First-principles data

NiCu5Zn4 (P4/mmm)
functional: r2SCAN
magnetic moment: 0.03 μ_B/atom

AgAsS2 (C2/c)
functional: HSE06
calculated VBM–CBM gap: 1.41 eV
expt.: AgAsS2 (phase not stated): band gap = 2.08 eV (295 K, indirect, polarization perpendicular to crystal axis, indirect absorption edge)